1. Ni1 Si1 [No. 62], zinc interstitial migration, b is the shortest and c the longest lattice vector: r2SCAN Bader charge of Zn (at the transition state) 0.13 e, magnetic moment of Zn (at the transition state) 0.0 μB, relaxation volume (at the transition state) 18.9 Å³, shortest Zn-Ni distance (at the transition state) 2.23 Å, shortest Zn-Si distance (at the transition state) 2.27 Å
2. InGaZnO4 [P2/m], Sn on Ga's site next to Zn on Ga's site, Ga and Zn ordered in rows, charge 0, atom: Zn with 5 O at 1.97 to 2.38 Å, part of the defect: r2SCAN Bader charge of Zn (ground state) 1.33 e, change in the Bader charge of Zn (from the perfect crystal) 0.00 e
3. Zn interstitial in a-CaMgSi2O6, +2 charge state, average over supercells: r2SCAN (remark: a learned potential made the glass) Bader charge of Zn (at the transition state of migration) 1.28 e, net spin moment (at the transition state of migration) 0 μB, distance from Zn to its nearest atom (at the transition state of migration) 1.85 Å, strain energy of the glass (at the transition state of migration) 3.50 eV
4. As1 Ga1 [No. 216], Zn_Ga at the (111) intrinsic stacking fault, in the q = -1 charge state: r2SCAN Bader charge of Zn (on the site nearest the fault plane) 0.59 e, distance from Zn to its nearest atom (on the site nearest the fault plane) 2.441 Å, Bader charge of Zn (far from the fault) 0.59 e, distance from Zn to its nearest atom (far from the fault) 2.435 Å
5. Al1 N2 Ti1 [No. 141], zinc interstitial migration, ordered alloy: r2SCAN Bader charge of Zn (in the lowest state) 0.62 e, magnetic moment of Zn (in the lowest state) 0.0 μB, relaxation volume (in the lowest state) 20.7 Å³, shortest Zn-N distance (in the lowest state) 1.86 Å, shortest Zn-Al distance (in the lowest state) 2.21 Å, shortest Zn-Ti distance (in the lowest state) 2.24 Å
6. extra Zn atom in PSG with P:Si = 1:8, net charge +2, mean of per-cell minimum-energy sites: r2SCAN (remark: the glass is a bond-switching model) Bader charge of Zn 1.43 e, net spin moment 0 μB
7. wurtzite ZnO, Li_Zn–F_O, in the q = 0 charge state: r2SCAN Bader charge of Zn (mean over 2 atoms 4.0 Å from the defect's centre) 1.27 e
8. Zn interstitial in a-MgAl2O4, +2 charge state, average over supercells: r2SCAN (remark: a learned potential made the glass) Bader charge of Zn (at the start of migration) 1.29 e, net spin moment (at the start of migration) 0 μB, distance from Zn to its nearest atom (at the start of migration) 1.98 Å, strain energy of the glass (at the start of migration) 2.92 eV
9. clean α-Al2O3(0001) surface, Zn atom (in CH3Zn; bonded to C, and to 2 O of the surface) of reacted ZnMe2 (split into CH3Zn (on O) and CH3 (on Al)), surface coverage 0.73 nm⁻²: r2SCAN on r2SCAN+rVV10 geometries (remark: other products may be lower) Bader charge of Zn (ground state) 1.05 e, Bader charge of Zn (with the core hole, counting its charge) 1.64 e, adsorbate's gain of Bader electrons with the core hole (which overstates the charge transfer) 0.20
10. N1 Ti1 [No. 225], Zn_Ti defect: r2SCAN Bader charge of Zn 1.22 e, magnetic moment of Zn 0.0 μB, relaxation volume 0.8 Å³, shortest Zn-N distance 2.15 Å
11. ZrN [Fm-3m], Zn on Zr's site: r2SCAN Bader charge of Zn 1.16 e, magnetic moment of Zn 0.0 μB, relaxation volume -2.6 Å³, shortest Zn-N distance 2.28 Å
12. interstitial Zn atom in a-SiO2 with an OH:Si ratio of 1:6, 0 charge state, average over supercells: r2SCAN (remark: the glass is a bond-switching model) Bader charge of Zn (at the start of migration) 1.01 e, net spin moment (at the start of migration) 0 μB, distance from Zn to its nearest atom (at the start of migration) 1.48 Å, strain energy of the glass (at the start of migration) 5.69 eV
13. one zinc atom on an unsupported, defect-free monolayer of 1H-MoS2, at its adsorption site: r2SCAN+rVV10 Bader charge of Zn 0.10 e, Hirshfeld moment of Zn 0.00 μB, net spin moment 0 μB, shortest Zn-S distance 3.22 Å
14. Zn interstitial in a-W2N, starting positions at the largest voids, after relaxation, mean over sites: r2SCAN (remark: a learned potential made the glass) Bader charge of Zn (at rest) 0.19 e, Bader volume of Zn (at rest) 12.5 Å³, magnetic moment of Zn (at rest) 0.0 μB, distance from Zn to its nearest atom (at rest) 2.08 Å
15. an extra Zn atom in amorphous Ta50Si20N30, relaxed from the largest voids, mean over sites: r2SCAN (remark: a learned potential made the glass) Bader charge of Zn (at the easiest hop's saddle) -0.26 e, Bader volume of Zn (at the easiest hop's saddle) 14.4 Å³, magnetic moment of Zn (at the easiest hop's saddle) 0.0 μB, distance from Zn to its nearest atom (at the easiest hop's saddle) 2.25 Å
16. an extra Zn atom in organosilicate glass (SiCOH) with CH2 as a quarter of its bridges, charge +2, mean over cells' lowest sites: r2SCAN (remark: the glass is a bond-switching model) Bader charge of Zn 1.40 e, net spin moment 0 μB
17. Al1 Sb1 [No. 216], Zn_Al at the (111) intrinsic stacking fault, in the q = -1 charge state: r2SCAN (VASP) Bader charge of Zn (on the site nearest the fault plane) 0.3 e, shortest Zn-Sb distance (on the site nearest the fault plane) 2.641 Å, displacement of Zn off its site (on the site nearest the fault plane) 0.00 Å, Bader charge of Zn (far from the fault) 0.3 e, shortest Zn-Sb distance (far from the fault) 2.635 Å, displacement of Zn off its site (far from the fault) 0.00 Å
18. lone Zn atom on a substrate-free h-BN monolayer with a four-atom hole left by taking out one N and its three nearest neighbours, at its adsorption site: r2SCAN+rVV10 Bader charge of Zn 1.21 e, Hirshfeld moment of Zn 0.08 μB, net spin moment 2 μB, shortest Zn-N distance 1.96 Å
19. one Zn atom on free-standing pristine monolayer GaS, where it lands: r2SCAN+rVV10 Bader charge of Zn 0.03 e, Hirshfeld moment of Zn 0.00 μB, net spin moment 0 μB, shortest Zn-S distance 3.71 Å
20. one Zn atom on free-standing monolayer 1H-WS2 with a vacancy of one W and three of its S neighbours (cut from the upper face), where it lands from below: r2SCAN+rVV10 Bader charge of Zn 0.52 e, Hirshfeld moment of Zn 0.00 μB, net spin moment 0 μB, shortest Zn-S distance 2.32 Å, shortest Zn-W distance 2.67 Å
21. one excess Zn atom in amorphous carbon hydrogenated to 36 at.% H, 0 charge state, average over supercells: r2SCAN (remark: the glass is a bond-switching model) Bader charge of Zn (at the start of migration) 0.77 e, net spin moment (at the start of migration) 0 μB, distance from Zn to its nearest atom (at the start of migration) 1.52 Å, strain energy of the glass (at the start of migration) 3.25 eV
22. single Zn atom on freestanding 1H-WSe2 monolayer with two adjacent Se vacancies in the top Se layer, adatom arriving from the upper side, at its relaxed position: r2SCAN+rVV10 Bader charge of Zn 0.19 e, Hirshfeld moment of Zn 0.00 μB, net spin moment 0 μB, shortest Zn-W distance 2.54 Å
23. one excess Zn atom in methyl-terminated silicate glass (SiCOH) having 2 methyl groups per 3 Si atoms, net charge 0, mean of per-cell minimum-energy sites: r2SCAN (remark: the glass is a bond-switching model) Bader charge of Zn 0.25 e, net spin moment 0 μB
24. Ru [No. 225], Zn_Ru at the (111) intrinsic stacking fault: r2SCAN (VASP) Bader charge of Zn (on the site nearest the fault plane) 0.3 e, shortest Zn-Ru distance (on the site nearest the fault plane) 2.683 Å, displacement of Zn off its site (on the site nearest the fault plane) 0.06 Å, Bader charge of Zn (far from the fault) 0.3 e, shortest Zn-Ru distance (far from the fault) 2.717 Å, displacement of Zn off its site (far from the fault) 0.00 Å